First-principles data

RuAl5 (P-62m, no. 189)
functional: MACE-MPA-0 (machine-learned potential)
elastic stiffness coefficient c44: 43.03 GPa
Poisson's ratio (Voigt–Reuss–Hill average): 0.309
polycrystalline longitudinal sound velocity: 6.822 km s⁻¹
S-wave velocity of the polycrystalline material: 3.588 km s⁻¹
Θ_D (elastic): 488.3 K

ordered Hf0.2Zr0.8 (Immm, no. 71), -2% isotropic strain within the (010) plane
functional: PBEsol
remark: without LO-TO splitting
highest optical phonon frequency at Γ: 173 1/cm

AlB (R3m, no. 160)
functional: PBEsol
intrinsic resistivity at 300 K: 7.3 micro-ohm cm

MgCdSn2P4 (I-4, no. 82)
functional: HSE06
mean atomic volume: 25.2 Å^3/atom

Ca2YCu3 (P4/mmm, no. 123)
functional: r2SCAN
mean atomic volume: 21.7 Å^3/atom

In2PdNi (P4/mmm, no. 123)
functional: AM05
min. optical phonon freq. at Γ (imag. as negative): 47.76 1/cm

NiAu2CuSn2 (Immm, no. 71)
functional: r2SCAN
mean atomic volume: 17.6 Å^3/atom

HfZr2SnO8 (P-42m)
functional: PBEsol
remark: without LO-TO splitting
highest optical phonon frequency at Γ: 704 1/cm

Al6As5Sb (P-4m2, no. 115)
functional: r2SCAN
heat of formation: -0.55 eV/atom

Th2NAsO (P3m1, no. 156)
functional: PBEsol
remark: doubtful
mean clamped-ion dielectric constant: 10.05
orientationally averaged refractive index in the long-wavelength limit: 3.171

TiAg3 (P63/mmc), -2% biaxial strain in the (0001) plane
functional: r2SCAN
remark: doubtful; without LO-TO splitting
highest optical phonon frequency at Γ: 211 1/cm

LiIn2SbTe2 (I-4m2, no. 119), +1.5% isotropic strain within the (110) plane
functional: TM
theoretical energy gap: 0.63 eV

Lu2S2Se (Immm, no. 71)
functional: rev-vdW-DF2
remark: doubtful: the pseudopotential, basis or grid may have caused an error
min. optical phonon freq. at Γ (imag. as negative): -46.29 1/cm

SrCaNI (P-3m1, no. 164)
functional: r2SCAN
remark: doubtful
hole effective mass m_h* harmonically averaged over directions: 4.441 mₑ

L12 NbRu3, -2.4% biaxial strain parallel to (111), zero out-of-plane strain
functional: PBEsol
min. optical phonon freq. at Γ (imag. as negative): 159.0 1/cm

Bi3FeO (Pm-3m, no. 221)
functional: r2SCAN
remark: not the ground state
D_calc: 9.988 g/cc
mean distance to the closest neighbouring atom: 2.642 Å
a-axis lattice constant: 4.879 Å
average nearest-neighbor distance at the 12-coordinate Fe site: 3.450 Å

MgHfIrIn (F-43m, no. 216)
functional: HSE06
theoretical min. direct gap: 1.806 eV
hole effective mass m_h* harmonically averaged over directions: 0.518 mₑ
polycrystalline shear modulus in the Voigt-Reuss-Hill approximation: 58.75 GPa
VRH-averaged elastic modulus E: 155.7 GPa
elastic stiffness coefficient c11: 178.8 GPa
elastic stiffness coefficient c12: 132.9 GPa

zirconium nickel stannide (ZrNiSn) (P63mc, no. 186)
functional: PBEsol
K_0: 128 GPa

NaLi3Sr2O4 (Cm, no. 8)
functional: HSE06+BSE
n_BSE(589 nm): 1.925

BaMgNF (P4/nmm, no. 129)
functional: PBEsol
K_0: 66 GPa

InAl3Sb4 (Cm)
functional: HISS
theoretical energy gap: 1.79 eV

Rb2NaAlF6 (P-3m1, no. 164)
functional: PBEsol
theoretical min. direct gap: 6.201 eV

ZrSn2S3Se3 (P3m1, no. 156), +0.75% [11-20] uniaxial strain
functional: rVV10
strain energy per atom: 0.416 meV/atom
uniaxial stress (+ tensile, − compressive): 0.704 GPa

SnGeIn2S5 (R3m)
functional: rVV10
mean atomic volume: 23.7 Å^3/atom